Simulation summary

| Compound | Space group | System | Functional | Remark | Result |
|---|---|---|---|---|---|
| tetragonal MgLa2Ni3Sb4 | P-4m2, tetragonal | neutral Ni antisite on the Sb site (Ni_Sb) (site 3 of 3), supercell size: 30 atoms | DFT (r2SCAN) | - | mean outward relaxation of the nearest neighbours around the defect -0.225 Å; maximum displacement of a host atom from its unrelaxed position 0.640 Å |
| monoclinic Ca3Hf2ZrAs6 | C2/m, monoclinic | neutral Hf vacancy (V_Hf), supercell size: 36 atoms | DFT (r2SCAN) | - | mean outward relaxation of the nearest neighbours around the defect 0.031 Å; maximum displacement of a host atom from its unrelaxed position 0.096 Å |
| tetragonal CrFeNi6 | P4/mmm, tetragonal | neutral Cr antisite on the Ni site (Cr_Ni) (next to 4 Cr and 8 Ni), supercell size: 32 atoms | DFT (r2SCAN) | doubtful | mean outward relaxation of the nearest neighbours around the defect 0.012 Å; maximum displacement of a host atom from its unrelaxed position 0.028 Å |
| tetragonal Zr3AgZn2 | P4/mmm, tetragonal | neutral Zr vacancy (V_Zr) (8-fold site), supercell size: 24 atoms | DFT (r2SCAN) | - | mean outward relaxation of the nearest neighbours around the defect -0.224 Å; maximum displacement of a host atom from its unrelaxed position 0.224 Å |
| monoclinic NbTi2Mo2S10 | Cm, monoclinic | neutral S vacancy (V_S) (site 4 of 10), supercell size: 30 atoms | r2SCAN+D3(BJ) | - | mean outward relaxation of the nearest neighbours around the defect 0.247 Å; maximum displacement of a host atom from its unrelaxed position 0.601 Å |
| monoclinic La2YScO6 | Pm, monoclinic | neutral La vacancy (V_La) (site 2 of 2), supercell size: 30 atoms | DFT (r2SCAN) | - | mean outward relaxation of the nearest neighbours around the defect 0.327 Å; maximum displacement of a host atom from its unrelaxed position 1.131 Å |
| triclinic Au5GaSn4 | P1, triclinic | neutral Sn antisite on the Au site (Sn_Au) (site 5 of 5), supercell size: 30 atoms | DFT (r2SCAN) | - | mean outward relaxation of the nearest neighbours around the defect 0.140 Å; maximum displacement of a host atom from its unrelaxed position 0.382 Å |
| cubic Sr3MgO | Pm-3m, cubic | neutral Sr vacancy (V_Sr), supercell size: 40 atoms | DFT (r2SCAN) | - | mean outward relaxation of the nearest neighbours around the defect 0.211 Å; maximum displacement of a host atom from its unrelaxed position 0.211 Å |
| trigonal Ca2Pd6Sn | P-3, trigonal | neutral Ca antisite on the Pd site (Ca_Pd), supercell size: 27 atoms | DFT (r2SCAN) | - | mean outward relaxation of the nearest neighbours around the defect 0.102 Å; maximum displacement of a host atom from its unrelaxed position 0.279 Å |
| trigonal TlGeVCl6 | P312, trigonal | neutral Cl vacancy (Vac_Cl), supercell size: 27 atoms | DFT (r2SCAN) | - | mean outward relaxation of the nearest neighbours around the defect 0.107 Å; maximum displacement of a host atom from its unrelaxed position 0.421 Å |
| MgZrNb2O8 | P2 | neutral O vacancy (site 3 of 4), 48-atom cell | hybrid DFT (HSE06) | - | mean outward relaxation of the nearest neighbours around the defect 0.288 Å; maximum displacement of a host atom from its unrelaxed position 0.346 Å |
| triclinic AgCuS6 | P-1, triclinic | neutral Ag antisite on the Cu site (Ag_Cu), supercell size: 32 atoms | r2SCAN+D3(BJ) | - | mean outward relaxation of the nearest neighbours around the defect 0.185 Å; maximum displacement of a host atom from its unrelaxed position 0.190 Å |
| tetragonal IrCo | I41/amd, tetragonal | neutral Ir antisite on the Co site (Ir_Co), supercell size: 36 atoms | DFT-PBEsol | - | mean outward relaxation of the nearest neighbours around the defect 0.030 Å; maximum displacement of a host atom from its unrelaxed position 0.042 Å |
| monoclinic Y3PtNi8 | Cm, monoclinic | neutral Y antisite on the Ni site (Y_Ni) (site 3 of 4), supercell size: 36 atoms | DFT (r2SCAN) | - | mean outward relaxation of the nearest neighbours around the defect 0.130 Å; maximum displacement of a host atom from its unrelaxed position 0.318 Å |
| orthorhombic Pd5Au2Cu | Pbam, orthorhombic | neutral Pd antisite on the Cu site (Pd_Cu), supercell size: 32 atoms | DFT (r2SCAN) | - | mean outward relaxation of the nearest neighbours around the defect 0.026 Å; maximum displacement of a host atom from its unrelaxed position 0.048 Å |
| trigonal Zr2TiMo3N6 | P312, trigonal | neutral N vacancy (V_N), supercell size: 36 atoms | DFT (r2SCAN) | - | mean outward relaxation of the nearest neighbours around the defect 0.053 Å |
| rhombohedral Pd2Te3 | R-3m, rhombohedral | neutral Te vacancy (V_Te) (6-fold site), supercell size: 35 atoms | DFT (r2SCAN) | - | mean outward relaxation of the nearest neighbours around the defect -0.029 Å; maximum displacement of a host atom from its unrelaxed position 0.145 Å |
| trigonal ordered GaSe0.625S0.375 | P3m1, trigonal | neutral Se vacancy (V_Se) (site 4 of 5), supercell size: 48 atoms | r2SCAN+D3(BJ) | - | mean outward relaxation of the nearest neighbours around the defect -0.352 Å; maximum displacement of a host atom from its unrelaxed position 0.357 Å |
| trigonal Y3IrPtAgIn3 | P3, trigonal | neutral Ag antisite on the In site (Ag_In), supercell size: 27 atoms | DFT (r2SCAN) | - | mean outward relaxation of the nearest neighbours around the defect 0.027 Å; maximum displacement of a host atom from its unrelaxed position 0.097 Å |
| Ba2Al4Si3Ge | P-4m2 | neutral Si vacancy (5-fold site), 30-atom cell | DFT (r2SCAN) | - | mean outward relaxation of the nearest neighbours around the defect -0.220 Å; maximum displacement of a host atom from its unrelaxed position 0.252 Å |
| orthorhombic TiIrO4 | Pmn21, orthorhombic | neutral Ir antisite on the Ti site (Ir_Ti), supercell size: 48 atoms | DFT (r2SCAN) | - | mean outward relaxation of the nearest neighbours around the defect 0.031 Å; maximum displacement of a host atom from its unrelaxed position 0.060 Å |
| tetragonal HfNi9Si2 | P4/mmm, tetragonal | neutral Hf antisite on the Si site (Hf_Si), supercell size: 48 atoms | DFT (r2SCAN) | - | mean outward relaxation of the nearest neighbours around the defect 0.091 Å; maximum displacement of a host atom from its unrelaxed position 0.124 Å |
| cubic MgY3N | Pm-3m, cubic | neutral N vacancy (V_N), supercell size: 40 atoms | DFT (r2SCAN) | - | mean outward relaxation of the nearest neighbours around the defect 0.097 Å; maximum displacement of a host atom from its unrelaxed position 0.097 Å |
| tetragonal HfZrNb2Sn2 | I4mm, tetragonal | neutral Hf vacancy (V_Hf), supercell size: 30 atoms | DFT (r2SCAN) | - | mean outward relaxation of the nearest neighbours around the defect -0.131 Å; maximum displacement of a host atom from its unrelaxed position 0.160 Å |
| hexagonal La2PdAs2 | P63/mmc, hexagonal | neutral La antisite on the Pd site (La_Pd), supercell size: 30 atoms | DFT (r2SCAN) | - | mean outward relaxation of the nearest neighbours around the defect 0.071 Å; maximum displacement of a host atom from its unrelaxed position 0.338 Å |
| trigonal Ba3MnNb2O9 | P-3m1, trigonal | neutral O vacancy (V_O) (next to 1 Mn and 1 Nb), supercell size: 30 atoms | DFT (r2SCAN) | - | mean outward relaxation of the nearest neighbours around the defect 0.110 Å; maximum displacement of a host atom from its unrelaxed position 0.137 Å |
| cubic VRu2Zn | Fm-3m, cubic | neutral Ru antisite on the Zn site (Ru_Zn), supercell size: 32 atoms | DFT (r2SCAN) | - | mean outward relaxation of the nearest neighbours around the defect -0.014 Å; maximum displacement of a host atom from its unrelaxed position 0.055 Å |
| monoclinic ordered ZnS0.75Se0.25 | Cm, monoclinic | neutral Se vacancy (V_Se) (site 1 of 2), supercell size: 32 atoms | hybrid DFT (HSE06) | - | mean outward relaxation of the nearest neighbours around the defect -0.233 Å; maximum displacement of a host atom from its unrelaxed position 0.622 Å |
| cubic La4PoTe3 | Pm-3m, cubic | neutral Po vacancy (V_Po), supercell size: 32 atoms | DFT (r2SCAN) | - | mean outward relaxation of the nearest neighbours around the defect -0.128 Å; maximum displacement of a host atom from its unrelaxed position 0.128 Å |
| monoclinic Cs2AcLaS4 | P2/m, monoclinic | neutral Cs vacancy (V_Cs) (site 1 of 2), supercell size: 32 atoms | DFT (r2SCAN) | - | mean outward relaxation of the nearest neighbours around the defect 0.058 Å; maximum displacement of a host atom from its unrelaxed position 0.150 Å |
| tetragonal VMoPt14 | P4/mmm, tetragonal | neutral Pt vacancy (Vac_Pt) (site 4 of 5), supercell size: 32 atoms | DFT (r2SCAN) | - | mean outward relaxation of the nearest neighbours around the defect -0.075 Å; maximum displacement of a host atom from its unrelaxed position 0.092 Å |
| tetragonal K2Sc2As2O | I4/mmm, tetragonal | neutral As vacancy (V_As), supercell size: 35 atoms | DFT (r2SCAN) | - | mean outward relaxation of the nearest neighbours around the defect 0.107 Å; maximum displacement of a host atom from its unrelaxed position 0.113 Å |